Compound	Space group	Case	Method	Remark	Result
Cu	Fm-3m	free-standing 1.14 nm thick (110) film, 9 atomic layers, 300 K, current along [1-10]	r2SCAN	not checked against measurements	ballistic conductance per width 17.2 G₀/nm; ballistic conductance per cross-sectional area 1.17 ×10¹⁵ S/m²; ratio to the bulk's ballistic conductance per area 0.996; ratio to the bulk's conductivity (at the same constant relaxation time) 0.976
RuAl	Pm-3m	free-standing 1.81 nm thick (111) film, 21 atomic layers, both faces Al-terminated, 300 K, current along [10-1]	PBEsol + non-self-consistent spin-orbit coupling on rescaled r2SCAN geometries	not checked against measurements	ballistic conductance per width (Fermi level shifted by -0.2 eV) 19.9 G₀/nm; ballistic conductance per width (Fermi level shifted by -0.1 eV) 20.0 G₀/nm; ballistic conductance per width (Fermi level shifted by +0.1 eV) 17.3 G₀/nm; ballistic conductance per width (Fermi level shifted by +0.2 eV) 15.9 G₀/nm
cubic metallic rhodium (Rh)	Fm-3m, cubic	freestanding (111) thin film (t = 0.22 nm), 1-atomic-layer slab, [1-21] transport direction, 300 K	RPBE on rescaled r2SCAN geometries	not checked against measurements	ballistic conductance per width (Fermi level shifted by -0.2 eV) 9.09 G₀/nm; ballistic conductance per width (Fermi level shifted by -0.1 eV) 9.17 G₀/nm; ballistic conductance per width (Fermi level shifted by +0.1 eV) 9.33 G₀/nm; ballistic conductance per width (Fermi level shifted by +0.2 eV) 8.53 G₀/nm
cubic iridium (Ir)	Fm-3m, cubic	freestanding (100) thin film (t = 1.16 nm), 6 atomic planes, ordered array of 6.7 Cl adatoms per nm² on the upper surface, at 300 K, current flow in the [001] direction	RPBE on rescaled r2SCAN geometries	not checked against measurements	ballistic conductance per width 18.9 G₀/nm; ballistic conductance per cross-sectional area 1.25 ×10¹⁵ S/m²; ratio to the bulk's ballistic conductance per area 0.624; ratio to the bulk's conductivity (at the same constant relaxation time) 0.399; ratio to the clean film's ballistic conductance (along the same crystal direction) 0.732
cubic molybdenum (Mo)	Im-3m, cubic	freestanding (100) thin film (t = 0.63 nm), 4 atomic planes, ordered array of 10.1 Cl adatoms per nm² on the upper surface, at 300 K, current flow in the [001] direction	RPBE on rescaled r2SCAN geometries	not checked against measurements; the adsorbed atoms are so close that they probably repel and overlap	ballistic conductance per width 4.87 G₀/nm; ballistic conductance per cross-sectional area 0.594 ×10¹⁵ S/m²; ratio to the bulk's ballistic conductance per area 0.477; ratio to the bulk's conductivity (at the same constant relaxation time) 0.276
cubic cobalt monosilicide (CoSi)	P2_13, cubic	freestanding (100) thin film (t = 1.1 nm), 20 atomic layers, Co/Si termination on both surfaces, each cut 0.87 Å above the next Co/Si layer, ordered O adlayer on the top surface at 5.2 atoms/nm², T = 300 K, transport along the higher-conductance in-plane <100> direction	RPBE on rescaled r2SCAN geometries	not checked against measurements; another spin state competes	ballistic conductance per width (Fermi level shifted by -0.2 eV) 3.29 G₀/nm; ballistic conductance per width (Fermi level shifted by -0.1 eV) 3.01 G₀/nm; ballistic conductance per width (Fermi level shifted by +0.1 eV) 3.40 G₀/nm; ballistic conductance per width (Fermi level shifted by +0.2 eV) 3.14 G₀/nm
hexagonal molybdenum monophosphide (MoP)	P-6m2, hexagonal	freestanding (11-20) thin film (t = 0.65 nm), thickness 4 ML, temperature 300 K, current direction [0001]	RPBE on rescaled r2SCAN geometries	not checked against measurements	ballistic conductance per width (Fermi level shifted by -0.2 eV) 6.89 G₀/nm; ballistic conductance per width (Fermi level shifted by -0.1 eV) 5.74 G₀/nm; ballistic conductance per width (Fermi level shifted by +0.1 eV) 5.42 G₀/nm; ballistic conductance per width (Fermi level shifted by +0.2 eV) 5.83 G₀/nm
cubic nickel monoaluminide (NiAl)	Pm-3m, cubic	freestanding (110) thin film (t = 0.4 nm), thickness 2 ML, temperature 300 K, current direction [001]	RPBE on rescaled r2SCAN geometries	not checked against measurements	ballistic conductance per width (Fermi level shifted by -0.2 eV) 6.97 G₀/nm; ballistic conductance per width (Fermi level shifted by -0.1 eV) 7.52 G₀/nm; ballistic conductance per width (Fermi level shifted by +0.1 eV) 6.08 G₀/nm; ballistic conductance per width (Fermi level shifted by +0.2 eV) 5.97 G₀/nm
cubic IrAl	Pm-3m, cubic	freestanding (110) thin film (t = 1.48 nm), thickness 7 ML, temperature 300 K, current direction [1-10]	PBEsol on rescaled r2SCAN geometries	not checked against measurements	ballistic conductance per width 6.80 G₀/nm; ballistic conductance per cross-sectional area 0.356 ×10¹⁵ S/m²; ratio to the bulk's ballistic conductance per area 1.11; ratio to the bulk's conductivity (at the same constant relaxation time) 1.01
Co	P63/mmc	free-standing 0.4 nm thick (0001) film, 2 atomic layers, 300 K, current along [11-20]	RPBE on rescaled PBEsol geometries	not checked against measurements	ballistic conductance per width 6.40 G₀/nm; ballistic conductance per cross-sectional area 1.22 ×10¹⁵ S/m²; ratio to the bulk's ballistic conductance per area 1.15; ratio to the bulk's conductivity (at the same constant relaxation time) 1.25; share of the ballistic conductance in the majority spin channel 46 %
cubic scandium trialuminide (Al3Sc)	Pm-3m, cubic	freestanding (111) thin film (t = 3.07 nm), 13 atomic planes, ordered array of 3.5 N adatoms per nm² on the upper surface, at 300 K, current flow in the [10-1] direction	RPBE on rescaled r2SCAN geometries	not checked against measurements	ballistic conductance per width 13.9 G₀/nm; ballistic conductance per cross-sectional area 0.346 ×10¹⁵ S/m²; ratio to the bulk's ballistic conductance per area 0.617; ratio to the bulk's conductivity (at the same constant relaxation time) 0.400; ratio to the clean film's ballistic conductance (along the same crystal direction) 0.920
hexagonal ruthenium metal (Ru)	P6_3/mmc, hexagonal	freestanding (0001) thin film (t = 1.07 nm), 5 atomic planes, ordered array of 7.9 Cl adatoms per nm² on the upper surface, at 300 K, current flow in the [11-20] direction	r2SCAN	not checked against measurements; the adsorbed atoms are so close that they probably repel and overlap	ballistic conductance per width 18.8 G₀/nm; ballistic conductance per cross-sectional area 1.37 ×10¹⁵ S/m²; ratio to the bulk's ballistic conductance per area 0.938; ratio to the bulk's conductivity (at the same constant relaxation time) 0.662; ratio to the clean film's ballistic conductance (along the same crystal direction) 0.774